formula, space group, case, theory, D(E) averaged from about 0.4 eV below to about 0.4 eV above E_F [states/eV per atom]
CaNi2P2, I4/mmm, "neutral Ca-on-Ni antisite defect, 25-atom simulation cell", DFT-PBEsol, 0.381
C54 titanium disilicide, -, "Sc replacing Ti, -3% biaxial strain in the (010) plane, 1/12 doping", DFT-r2SCAN, 0.340